First-principles data

Compound & Space group & System & Functional & Remark & Result \\
\hline
amorphous InGaO_x (In/Ga = 1/5) & - & In atom (neighbours O at 2.02, 2.08, 2.18 and 2.49 Å; H at 1.78 Å; nearest metal In at 3.12 Å; 1.78 Å from the defect) at interstitial H (charge -1; as H on metal; nearest metals In at 1.8 Å, In at 2.0 Å, Ga at 2.8 Å, Ga at 2.8 Å and In at 3.2 Å) & LAK on r2SCAN geometries & such values missed their lab check, which had only other elements; a learned potential made the glass; usually not the lowest form at this charge; includes a lasting rearrangement of the glass & ¹¹⁵In C_Q -350 MHz; asymmetry parameter η of the electric field gradient tensor 0.28 \\
NaCl-type GaN with 4.17% Be and 4.17% Hf substitution on the cation sublattice & - & stress-free, Ga44Be2Hf2N48 SQS supercell, one configuration & DFT-LDA & the same calculation in HSE06 missed its lab check & calculated band gap (counting any defect levels) 0.77 eV \\
dangling bond of As3≡Ga• type near the In0.5Ga0.5As(110)/Al2O3 interface & - & 1.2 Å into the In0.5Ga0.5As from interface 1, the upper (110) face of In0.5Ga0.5As against Al2O3, total charge 0, reaction: Ga• + H2 → Ga-H + H & r2SCAN + transition-state theory with a kT/h prefactor & one path at one site in one model; the released atom ends up bonded, not free; not checked against measurements & log10 of the ZPE-corrected forward rate constant in s⁻¹ at 125 °C 7.1; log10 of the ZPE-corrected forward rate constant in s⁻¹ at 400 °C 9.7 \\
a bilayer of GaSe-type Ga2SSe (S-Ga-Ga-Se from the bottom) on SnS2 with its upper layer shifted 5/6 of the cell's long diagonal from AbC CbbC stacking & - & sites lettered from the bottom, anions in capitals, strained to a common lattice, AbC AccA is at 1/3 & r2SCAN+rVV10 & not checked against measurements & energy relative to AbC AccA stacking 45.26 meV per unit cell; interlayer distance between facing atomic planes 3.515 Å; electrostatic potential difference (vacuum above minus vacuum below) 234.1 mV \\
atomic N overlayer on the mixed Al–Ni-terminated (110) facet of NiAl & - & 10.0 N atoms per nm² & BEEF-vdW on rescaled rev-vdW-DF2 geometries & the same calculation in rev-vdW-DF2 missed its lab check on pure metals; the layer reconstructs the surface, and other reconstructions may be lower; metastable, as a structure with a displaced host atom lies over 1 eV lower & ⟨E_ads⟩ per N, reference NH3(g) − 3/2 H2(g), negative if exothermic 1.02 eV \\
bare W(110) surface & - & band of the antisymmetric C-H stretch of CH2 bonded to C and S (mixed with the antisymmetric C-H stretch of CH3 bonded to C; one mode per cell) at the reacting site after the step EtSH → SEt* + H* (EtSH dissociates at a bond to H), computational cell 1.1 nm² in area & r2SCAN+rVV10 & the product may have lower forms & mean length of the bonds involved in the stretch 1.092 Å; bond-projected interatomic force constant in Cartesian coordinates 30.6 eV/Å²; fraction of the band's vibrational character from the assigned motion 77 % \\
In2O3(111) (bixbyite, fluorinated, bridging F at 3.4 nm⁻²) & - & surface In atom (bonded to 5 O, and to O of the adsorbate; 1.5 Å below the adsorbate-free surface's top heavy atom) beside reacted acetylacetone (enol) (split into C5H7O2 (on In) and H (on O)), at a coverage of 0.56/nm² & r2SCAN+rVV10 & other products may be lower & min. In-O bond distance 2.06 Å; maximum bond distance r_max(In–O) 2.37 Å; In–O bond length to the adsorbate 2.16 Å \\
Si(100)-(2×1) with the dangling bond of each dimer atom saturated by Cl & - & band of the Si-Cl stretch of Cl bonded to Si (the higher in wavenumber of 2 such; one mode per cell), computational cell 1.2 nm² in area & r2SCAN+rVV10 & not checked against measurements & IIR per cell (E ⊥ surface) 100 km/mol \\
saddle point for the gas-phase RuHF4 + SiH4 → RuH2F3 + SiH3F ligand-exchange reaction & - & quartet surface & ωB97X-D3(BJ) & - & Si-F distance (forming bond) 1.85 Å; Mayer bond order of the developing silicon–fluorine bond 0.53 \\
initially clean GaN(10-10) with 3.0 adsorbed HBr molecules per nm² & - & removal of one surface atom as NH3(g), periodic surface cell, 0.99 nm² in area & rev-vdW-DF2//r2SCAN+rVV10 & not checked against measurements; an upper bound & removal energy at the easiest site found, with any ligands taken from the surface 5.33 eV \\
LiNbO3 & R3c, rhombohedral & LiNbO3-type, equal tensile stress in all directions & DFT (r2SCAN) & on a k-mesh that may miss the band edges; past the first instability in r2SCAN & calculated E_gap (avg. linear strain = 4%) 3.91 eV \\
adlayer of N(CH3)2 on Al/Cu-terminated θ-CuAl2(101) & - & slab area 1.41 × 10⁻¹⁴ cm² per cell & r2SCAN+rVV10//rev-vdW-DF2 & not checked against measurements; the surface itself rearranges & ΔEf per adsorbate at θ = 5.0 nm⁻² (ref. CH4(g), NH3(g), H2(g)) 1.37 eV; ΔEf per adsorbate at θ = 5.7 nm⁻² (ref. CH4(g), NH3(g), H2(g)) 1.58 eV \\